First-principles data

an O vacancy near the interface of amorphous Al2O3 on amorphous InGaZn4O7, 6.4 Å into the amorphous InGaZn4O7 from interface 1, total charge 0, reaction: the O vacancy + H2 → 2 H on its cations by HISS (remark: one path at one site in one model; not checked against measurements) → energy barrier from the initial state to the transition state 1.11 eV, activation energy of the reverse reaction 1.39 eV, energy of the final state relative to the initial state -0.28 eV
an O vacancy near the interface of amorphous HfO2 on amorphous InGa3Zn2O8, 0.7 Å into the amorphous InGa3Zn2O8 from interface 1, total charge 0, reaction: the O vacancy + H2 → 2 H on its cations by r²SCAN (remark: one path at one site in one model; an end point may not be fully relaxed; more than one step, with one saddle converged; not checked against measurements) → energy barrier from the initial state to the transition state 1.41 eV
a regular In-O bond near the interface of amorphous Al2O3 on amorphous In3GaZn2O8, 3.3 Å into the amorphous In3GaZn2O8 from interface 2, total charge 0, reaction: In-O + H2O → In-OH + H-O by HISS (remark: one path at one site in one model; an end point may not be fully relaxed; not checked against measurements) → energy barrier from the initial state to the transition state 0.44 eV, activation energy of the reverse reaction 0.92 eV, energy of the final state relative to the initial state -0.48 eV
normal Si-Si linkage near the interface of Si-lattice-matched strained Si0.5Ge0.5(001) with SiO2, 1.6 Å into the Si0.5Ge0.5 from interface 1, total charge 0, reaction: Si-Si + HF → Si-F + H-Si by HSE (remark: one path at one site in one model; not checked against measurements) → energy barrier from the initial state to the transition state 2.06 eV
O vacancy near the interface of Al2O3 on cation-terminated In0.5Ga0.5As(001), 0.1 Å into the In0.5Ga0.5As from interface 1, the upper cation-terminated (001) face of In0.5Ga0.5As against Al2O3, total charge 0, reaction: the O vacancy + H2 → 2 H on its cations by r²SCAN (remark: one path at one site in one model; an end point may not be fully relaxed; not checked against measurements) → energy barrier from the initial state to the transition state 1.98 eV
near-interface regular oxygen atom, a-SiO2 on a-InGaZnO4, 3.3 Å into the amorphous InGaZnO4 from interface 1, total charge +1, reaction: O-H → H on another O, sought towards the channel's middle by HSE (remark: one path at one site in one model; may include a change elsewhere in the stack; not checked against measurements) → energy barrier from the initial state to the transition state 0.34 eV
O vacancy near the amorphous Al2O3/amorphous SiO2 interface, 0.6 Å into the amorphous Al2O3 from interface 1, total charge +1, reaction: H in the O vacancy → the vacancy + H on a nearby anion by HSE (remark: one path at one site in one model; not checked against measurements) → energy barrier from the initial state to the transition state 2.00 eV, activation energy of the reverse reaction 0.39 eV, energy of the final state relative to the initial state 1.60 eV
a Si dangling bond (backed by two O and one Si) near the interface of SiO2 on Si(001) (model 2), 0.9 Å into the amorphous SiO2 from interface 1, total charge 0, reaction: Si• + H2 → Si-H + H by HISS (remark: one path at one site in one model; an end point may not be fully relaxed; the same calculation in HSE06 missed its lab check) → energy barrier from the initial state to the transition state 0.81 eV, activation energy of the reverse reaction 0.09 eV, energy of the final state relative to the initial state 0.73 eV